Calculated properties

When the (001) surface of RuAl2 (space group Fddd) (6.6 Å film) is calculated with DFT (LDA), the work function is 4.50 eV.
When the neutral Vac_Ni defect (next to 5 Si and 3 V) in VNi₂Si₃ (vanadium nickel silicide) (space group R3m) (24-site supercell, all Δμ = 0 relative to the elemental phases) is calculated with rev-vdW-DF2 (remark: doubtful: it includes the strain energy of another functional's geometry), the E_form is 1.36 eV.
When the (110) surface of Hf2Zr2NbN5 (space group I4mm) (4.5 Å film) is calculated with DFT-HSE06 (remark: doubtful: it includes the strain energy of another functional's geometry), the surface energy γ is 1.55 J/m2.
We ran DFT-r2SCAN on Cs₂Rb₂Na₄Se₃S (space group I4mm) and found that its harmonic mean of the directional hole effective masses is 1.253 mₑ and its ΔH_mix relative to CsRbNa₂S₂ (P4mm) and CsRbNa₂Se₂ (P4mm) is 3.780 meV per atom.
We ran DFT-HSE06 on the (001) surface of V2TiMoO8 (space group Immm) (9.8 Å film) (remark: doubtful) and found that its computed energy band gap is 0.22 eV.
When a (110) film of MgTiZn2 (about 9 Å thick) is calculated with DFT (LDA), the D(E) averaged from about 0.2 eV below to about 0.2 eV above EF is 0.811 states/eV per atom.
We ran PET-OMAD-S (machine-learned potential) on the Mg-Ir-Zn compound MgIrZn (space group I4mm) (remark: without LO-TO splitting) and found that its ω_max(Γ) is 309 cm-1.
We ran HSE12s on a (010)-oriented surface of Fe₂GeO₅ (space group Cmcm) (thickness t = 9.8 Å) (remark: doubtful) and found that its electron affinity is 5.63 eV.
When the neutral V_Ta defect (site 2 of 2) in Ta₂Nb₂MoSe₁₀ (tantalum niobium molybdenum selenide) (space group R3m) (45-atom host supercell) is calculated with SOGGA, the D(E) averaged from about 0.4 eV below to about 0.4 eV above EF is 0.571 states/eV per atom.
When the Y-Sc-Pt compound YScPt (space group P6̄2m) is calculated with PET-OMAD-S (machine-learned potential), the bulk modulus K is 92 GPa.
When YIn₂GaAl₃N₇ (space group Cm) is calculated with optPBE-vdW, the computed energy band gap is 1.47 eV.
We ran DFT-PBEsol on a (112̄0)-oriented surface of Y₂ScAlO₆ (yttrium scandium aluminum oxide) (space group R3̄) (thickness t = 10.9 Å) and found that its computed minimum direct energy gap is 3.826 eV.
We ran DFT-HSE06 on S substituting for O (next to 1 Ge and 2 Ti) in HfTiGe2O8 (space group Pmmm) (12.5% S) and found that its length of lattice vector a is 2.983 Å, its lattice constant b is 7.168 Å, its lattice parameter c is 6.539 Å, its ⟨d⟩ from the doped site to its 3 NNs is 2.310 Å and its volume change per atom is 12.05 %.
When the O_N defect (next to 4 Ti and 2 Zr) in ZrTi₃N₄ (zirconium titanium nitride) (space group I4/mmm) (sublattice concentration 1/16) is calculated with DFT-PBEsol, the D(E) averaged from about 0.4 eV below to about 0.4 eV above EF is 0.430 states/eV per atom.
We ran WC on the Sr_Ba defect in Ba-Pt-In compound BaPt₂In (space group P6₃/mmc) (sublattice concentration 1/8) (remark: doubtful) and found that its D(E) averaged from about 0.4 eV below to about 0.4 eV above EF is 0.407 states/eV per atom.
We ran rVV10 on the neutral Nb_Ru defect (8-fold site) in Nb-Ru-Al compound Nb₂Ru₃Al (space group P4/mmm) (24-site supercell, all Δμ = 0 relative to the elemental phases) and found that its E_form is -0.23 eV.
We ran TM on the Ag_Zn defect in Mg₂Cd₂ZnS₅ (magnesium cadmium zinc sulfide) (space group Cm) (sublattice concentration 1/5) and found that its computed widest band gap in the vicinity of the Fermi level is 1.698 eV and its computed HOMO-LUMO gap is 0.154 eV.
We ran DFT-r2SCAN on a (100)-oriented surface of RhCoP (rhodium cobalt phosphide) (space group P4/nmm) (thickness t = 19.2 Å) and found that its D(E) averaged from about 0.2 eV below to about 0.2 eV above EF is 0.810 states/eV per atom.
We ran TM on the Nb_Sn defect in SnSb₂Te₄ (space group R3̄m) (sublattice concentration 1/4) and found that its total magnetization of the cell is 2.999 μB and its highest spin moment of any atom is 1.763 μB.
We ran DFT-HSE06 on a (001)-oriented surface of Ni₈SnAs₂ (nickel tin arsenide) (space group P1̄) (thickness t = 6.0 Å) and found that its D(E) averaged from about 0.2 eV below to about 0.2 eV above EF is 0.539 states/eV per atom.
We ran MS2 on beta-Sn₃N₄ (remark: doubtful) and found that its harmonic mean of the directional hole effective masses is 2.376 mₑ.
When the neutral V_Ca defect in CaNi₄Sb₂ (calcium nickel antimonide) (space group P4₂/mnm) (28-atom host supercell) is calculated with BLYP, the D(E) averaged from about 0.4 eV below to about 0.4 eV above EF is 0.852 states/eV per atom.
When the Ga_Al defect (next to 9 Al and 3 Zn) in Ag-Zn-Al compound Ag₃Zn₂Al₆ (space group R3̄m) (sublattice concentration 1/24) is calculated with BEEF-vdW, the D(E) averaged from about 0.4 eV below to about 0.4 eV above EF is 0.330 states/eV per atom.
When the neutral Clᵢ defect in WCl₄ (tungsten chloride) (space group C2/m) (supercell of 40 atoms, under chlorine-rich conditions) is calculated with DFT-PBEsol (remark: doubtful: it includes the strain energy of another functional's geometry), the E_form is 0.84 eV.
When the Ti_Hf defect (site 2 of 2) in Hf₂Ta₃VC₆ (hafnium tantalum vanadium carbide) (space group P3m1) (sublattice concentration 1/8) is calculated with DFT-HSE06, the D(E) averaged from about 0.4 eV below to about 0.4 eV above EF is 0.218 states/eV per atom.
We ran DFT-HSE06 on the neutral V_Ta defect (site 1 of 3) in Ti₅Ta₃C₄ (titanium tantalum carbide) (space group Cm) (24-atom host supercell) and found that its D(E) averaged from about 0.4 eV below to about 0.4 eV above EF is 0.405 states/eV per atom.
We ran SCAN+rVV10 on a (001)-oriented surface of orthorhombic CaGeO₃ perovskite (thickness t = 7.9 Å) and found that its computed minimum direct energy gap is 2.022 eV.
We ran DFT-PBEsol on a film with its surfaces parallel to the (100) planes of Ba-Mg-Ga compound BaMgGa₃ (thickness ≈ 14 Å, Al substituted for the outermost Ga) and found that its D(E) averaged from about 0.2 eV below to about 0.2 eV above EF is 0.469 states/eV per atom.
We ran optPBE-vdW on a (010)-oriented surface of PtPdTe₂Se₂ (space group Pc) (thickness t = 6.5 Å) and found that its ionization energy is 5.19 eV.
When a (001)-oriented surface of α-cristobalite SiO₂ (space group P4₁2₁2) (thickness t = 5.3 Å) is calculated with DFT-HSE06, the average nearest-neighbor distance is 1.558 Å, the film thickness measured between the outermost atomic centers is 4.229 Å and the shortest interatomic distance is 1.510 Å.
We ran HSE06+D3 on Hf₄SSe₆Te (space group Cm) and found that its atomic volume is 26.0 Å^3/atom.
When a sheet of W2SeTe3 is calculated with DFT (LDA) (remark: doubtful), the work function is 4.68 eV.